{"formula": "Ga₄AlN₄P", "sg": "Imm2, no. 44", "case": "neutral Al antisite on the P site (AlP), relative to the pure elements, supercell of 50 atoms", "xc": "HSE", "remark": "doubtful: it includes the strain energy of another functional's geometry", "E_f [eV]": 2.68}
{"formula": "Nb₂Pd₉Sb", "sg": "P4/mmm, no. 123", "case": "neutral Pd antisite on the Nb site (PdNb), relative to the pure elements, supercell of 24 atoms", "xc": "r²SCAN-L", "remark": "doubtful: it includes the strain energy of another functional's geometry", "E_f [eV]": 0.27}
{"formula": "YGaAl₆N₈", "sg": "P-42m, no. 111", "case": "neutral N vacancy (VN) (next to 3 Al and 1 Y), relative to the pure elements, supercell of 32 atoms", "xc": "r²SCAN+D3(BJ)", "E_f [eV]": 4.94}
{"formula": "Ba₃SnO", "sg": "Imma, no. 74", "case": "neutral Ba vacancy (VBa) (13-fold site), relative to the pure elements, supercell of 30 atoms", "xc": "BLYP+D3", "remark": "doubtful: it includes the strain energy of another functional's geometry", "E_f [eV]": 1.81}
{"formula": "Pt5S4Se6", "sg": "P-3m1", "case": "neutral Pt vacancy (site 3 of 3), 60-atom cell, from the pure elements", "xc": "rVV10", "E_f [eV]": 3.46}
{"formula": "alpha-Y₂NCl₃", "case": "neutral Cl vacancy (VCl) (3-fold site), relative to the pure elements, supercell of 24 atoms", "xc": "r²SCAN", "E_f [eV]": 4.60}
{"formula": "CaScS₂", "sg": "R-3m, no. 166", "case": "neutral Sc vacancy (VSc), relative to the pure elements, supercell of 28 atoms", "xc": "GGA-PBEsol", "E_f [eV]": 2.11}
{"formula": "Nb₂RhAu₂", "sg": "Immm, no. 71", "case": "neutral Nb antisite on the Rh site (NbRh), relative to the pure elements, supercell of 35 atoms", "xc": "GGA-PBEsol", "E_f [eV]": 1.90}
{"formula": "BaCa₃Pd", "sg": "Pm-3m, no. 221", "case": "neutral interstitial B atom (Bᵢ), relative to the pure elements, supercell of 40 atoms", "xc": "SevenNet-0 (machine-learned potential)", "E_f [eV]": 1.32}
{"formula": "IrCo2Ni", "sg": "I-4m2", "case": "neutral Ni vacancy, 32-atom cell, from the pure elements", "xc": "r²SCAN+rVV10", "remark": "doubtful: it includes the strain energy of another functional's geometry", "E_f [eV]": 1.95}
{"formula": "IrPd₃In₄", "sg": "P4/mmm, no. 123", "case": "neutral In vacancy (VIn) (next to 6 In and 8 Pd), relative to the pure elements, supercell of 32 atoms", "xc": "r²SCAN+SOC", "remark": "doubtful: it includes the strain energy of another functional's geometry", "E_f [eV]": 1.43}
{"formula": "TaNb₁₅", "sg": "Cmmm, no. 65", "case": "neutral interstitial O atom (Oᵢ), supercell of 32 atoms, under niobium-rich conditions", "xc": "GGA-PBEsol", "E_f [eV]": -3.98}
{"formula": "MgTaIr₂", "sg": "P4/mmm, no. 123", "case": "neutral Ta antisite on the Mg site (TaMg), relative to the pure elements, supercell of 32 atoms", "xc": "GGA-PBEsol", "E_f [eV]": -0.36}
{"formula": "RuRhAl₂", "sg": "Fm-3m, no. 225", "case": "neutral Ru vacancy (VRu), relative to the pure elements, supercell of 32 atoms", "xc": "HSE", "remark": "doubtful: it includes the strain energy of another functional's geometry", "E_f [eV]": 2.05}
{"formula": "RuRhAl₁₂", "sg": "Amm2, no. 38", "case": "neutral Al vacancy (VAl) (next to 9 Al, 1 Rh and 1 Ru), relative to the pure elements, supercell of 28 atoms", "xc": "BEEF-vdW", "remark": "doubtful: it includes the strain energy of another functional's geometry", "E_f [eV]": 0.62}
{"formula": "Ni₂AuAgSn₄", "sg": "C2/m, no. 12", "case": "neutral Sn vacancy (VSn) (next to 1 Ag, 2 Au and 3 Ni), relative to the pure elements, supercell of 32 atoms", "xc": "PET-OMat-S (machine-learned potential)", "E_f [eV]": 1.63}
{"formula": "zinc metatitanate (ZnTiO₃)", "sg": "P-1, no. 2", "case": "neutral Zn vacancy (VZn), relative to the pure elements, supercell of 30 atoms", "xc": "r²SCAN", "E_f [eV]": 6.11}
{"formula": "α-K₃NiO₂", "case": "neutral K vacancy (VK) (4-fold site), relative to the pure elements, supercell of 24 atoms", "xc": "vdW-DF-C09", "remark": "doubtful: it includes the strain energy of another functional's geometry", "E_f [eV]": 1.15}
{"formula": "Ba₂Sr₃InGa₅", "sg": "P-6m2, no. 187", "case": "neutral Ga vacancy (VGa) (4-fold site), relative to the pure elements, supercell of 33 atoms", "xc": "GGA-PBEsol", "E_f [eV]": 1.50}
{"formula": "CdZn₃STe₃", "sg": "Pmm2, no. 25", "case": "neutral S antisite on the Te site (STe) (next to 1 Cd and 3 Zn), relative to the pure elements, supercell of 32 atoms", "xc": "HSE", "remark": "doubtful: it includes the strain energy of another functional's geometry", "E_f [eV]": -0.53}
{"formula": "TiAg₂Al₉", "sg": "P4/mmm, no. 123", "case": "neutral Al vacancy (VAl) (site 1 of 4), relative to the pure elements, supercell of 48 atoms", "xc": "r²SCAN+D3(BJ)", "E_f [eV]": 0.93}
{"formula": "Ca₆ZrSe₈", "sg": "Fm-3m, no. 225", "case": "neutral Se vacancy (VSe) (6-fold site), relative to the pure elements, supercell of 30 atoms", "xc": "SevenNet-0 (machine-learned potential)", "E_f [eV]": 3.19}
{"formula": "monoclinic barium carbonate", "case": "neutral O vacancy (VO) (site 1 of 2), relative to the pure elements, supercell of 40 atoms", "xc": "r²SCAN+rVV10", "E_f [eV]": 4.96}
{"formula": "Sn₂Si₅CGe₆", "sg": "P1, no. 1", "case": "neutral Si vacancy (VSi) (site 2 of 3), relative to the pure elements, supercell of 42 atoms", "xc": "PET-OMAD-S (machine-learned potential)", "E_f [eV]": 1.74}